- surface step RhF6* + Al* → RhF5* + AlF* on an Rh(111) slab carrying 11.9 preadsorbed Al atoms per nm², A = 1.01 nm²: r2SCAN+rVV10//rev-vdW-DF2 (remark: the same calculation in rev-vdW-DF2 missed its lab check on clean surfaces' barriers; the search may have missed a lower arrangement of the layer; the saddle is mainly another motion than the bond's breaking; the slab's lower magnetic state isn't used; further bonds break past the saddle) energy of the transition state less that on the clean surface, both relative to the gas -4.02 eV
- loss of the acetylacetonate ligand from Ir(acac)(CO)2* to give Ir(CO)2* + acac* on Ir(211) bearing 2.2 preadsorbed Si per nm², 1.82 nm² cell, acac: acetylacetonate: r2SCAN+rVV10//rev-vdW-DF2 (remark: the same calculation in rev-vdW-DF2 missed its lab check on clean surfaces' barriers; the saddle has no imaginary mode on a rigid slab; it binds differently on the clean surface) energy of the transition state less that on the clean surface, both relative to the gas 1.69 eV
- reaction Ru(acac)2(CO)2* → Ru(CH3C(O)CHC(CH2)O)(acac)(CO)2* + H* on Ru(10-15) precovered with 1.2 acac per nm², 1.69 nm² cell, acac: acetylacetonate: optB88-vdW//rev-vdW-DF2 (remark: the same calculation in rev-vdW-DF2 missed its lab check on clean surfaces' barriers; it binds differently on the clean surface) energy of the transition state less that on the clean surface, both relative to the gas 0.27 eV
- Si3H8* → SiH3SiHSiH3* + H* on Co/Si-terminated CoSi(100) with 2.6 acac per nm², 1.56 nm² cell, acac: acetylacetonate: rev-vdW-DF2 (remark: this method missed its lab check on clean surfaces' barriers; the clean surface's cell may differ in width; the clean surface's value is doubtful) energy of the transition state less that on the clean surface, both relative to the gas 1.97 eV
- N(CH3)3 release from AlH3(N(CH3)3)* on Mo(110) precovered with 10.7 O per nm², leaving AlH3* and N(CH3)3*, A = 1.12 nm²: optB88-vdW//rev-vdW-DF2 (remark: the same calculation in rev-vdW-DF2 missed its lab check on clean surfaces' barriers; the layer has a lower arrangement that the search missed; the layer rearranges into a higher form than its reference, and a lower one may exist; the clean surface was searched harder than the layer; only an estimate, as no saddle converged; further bonds break past the saddle) energy of the transition state less that on the clean surface, both relative to the gas 0.68 eV
- SiH3N(CH3)2* → SiH2N(CH3)2* + H* on Cl-precovered, Si-terminated tetragonal MoSi2(112) (8.1 Cl/nm²), A = 1.24 nm²: RPBE//rev-vdW-DF2 (remark: the layer has a lower arrangement that the search missed; the saddle has no imaginary mode on a rigid slab; the surface itself rearranges; may include a further rebuilding of the surface; it binds differently on the clean surface) energy of the transition state less that on the clean surface, both relative to the gas 2.11 eV
- reaction Ni(EtCp)2* → Ni(EtCp)* + (EtCp)* on Ni/Si-terminated NiSi(111) precovered with 3.9 I per nm², A = 1.54 nm²: RPBE//rev-vdW-DF2 (remark: the barrier may be too high, as the path starts above the reactants' lowest state; the clean surface's value is doubtful) energy of the transition state less that on the clean surface, both relative to the gas 1.50 eV
- fragmentation of surface-bound SiH3N(CH3)2 into N(CH3)2 and SiH3 adsorbates on Si-terminated NbSi2(10-12) after preadsorption of 5.2 × 10¹⁴ I atoms/cm², A = 1.53 nm²: rev-vdW-DF2 (remark: this method missed its lab check on clean surfaces' barriers; the layer rearranges into a higher form than its reference, and a lower one may exist; it binds differently on the clean surface; further bonds break past the saddle) energy of the transition state less that on the clean surface, both relative to the gas 2.07 eV
- Si2H6* → SiH3SiH2* + H* on the Si-terminated MnP-type RhSi(011) surface (b < a < c setting) with 12.6 Si nm⁻² preadsorbed, A = 1.58 nm²: optB88-vdW//rev-vdW-DF2 (remark: the same calculation in rev-vdW-DF2 missed its lab check on clean surfaces' barriers; the search may have missed a lower arrangement of the layer; the clean surface was searched harder than the layer; it binds differently on the clean surface) energy of the transition state less that on the clean surface, both relative to the gas 0.50 eV
- the reaction Pt(CH3)3(Cp)* → Pt(CH3)2(Cp)* + CH3* on Si-terminated PtSi(011) (axes b < a < c) precovered with 2.5 H per nm², 1.58 nm² cell: r2SCAN+rVV10//rev-vdW-DF2 (remark: the same calculation in rev-vdW-DF2 missed its lab check on clean surfaces' barriers; only an estimate, as no saddle converged; it binds differently on the clean surface) energy of the transition state less that on the clean surface, both relative to the gas 0.18 eV